Q: What does GGA-PBE give for the tantalum niobium nitride TaNb3N4 [Pm] ([010] axis strained uniaxially by +1%)?
A: The a is 5.631 Å, the lattice parameter b is 3.256 Å, the c is 5.719 Å, the D_calc is 8.168 g/cm3 and the mean nearest-neighbour distance is 2.053 Å.

Task: estimate the GGA-PBEsol result for AlIn3PAs3 [Pm].
Answer: a 5.926 Å, lattice parameter b 4.194 Å, c 8.381 Å, D_calc 5.000 g/cm3, mean nearest-neighbour distance 2.508 Å and angle between the a and c axes of the conventional cell 90.09 °